DFT results

Q: What does RPBE ΔSCF on r²SCAN+rVV10 geometries give for a surface Ni atom (bonded to 4 Si, and to 2 C of the adsorbate; 0.2 Å above the adsorbate-free surface's top heavy atom) beside reacted Pt(MeCp)Me3 (split into C2H6Pt (on Ni and Si), C6H7 (on Ni and Si) and CH3 (on Si)) on bare NiSi (010) substrate (Pnma axes, b < a, c) (at a coverage of 0.89/nm²) (remark: its lab check passed, but had no case like this; the thin slab distorts; the surface is metastable, as it has a lower form; its calibration, in a metal, may not carry over; other products may be lower)?
A: The core-level Ni 2p3/2 binding energy (from the Fermi level, calibrated to one measured line) is 852.96 eV.

Task: estimate the r²SCAN ΔSCF on r²SCAN+rVV10 geometries result for a Ni atom (in C10H10Ni; bonded to 8 C) of reacted NiCp2 (turned into C11H13Ni (with CH3 from the slab, on Si)) on (101) face of alpha-cristobalite SiO$_{2}$ with 2.4 O-bound trimethylsilyl groups and 2.4 OH groups per square nanometre (at a coverage of 0.61/nm²) (remark: its lab check passed, but had no case like this; one of several forms of this termination; its calibration, in a metal, may not carry over; other products may be lower; less sure for a transition metal in a compound).
Answer: core-level Ni 2p3/2 binding energy (from the vacuum level of the adsorbate-free surface, calibrated to one measured line) 858.51 eV